Calculated properties

## B1 MgO, defect pair of Mg-site Ga and H in an interstitial position (Ga_Mg–H_i), charge +1, spin 1/2, about C4v symmetry, nucleus: Mg with 6 O at 1.93 to 2.12 Å, 2.97 Å from the atom with the most spin
DFT-HSE06 results
remark: this charge is never the stable one; the isotropic part lacks core polarization
²⁵Mg HFC principal component Aii (smallest in magnitude): -8.03 MHz
intermediate-magnitude principal value of the ²⁵Mg hyperfine tensor: -8.03 MHz
magnesium-25 hyperfine interaction along the principal axis of strongest coupling: -10.2 MHz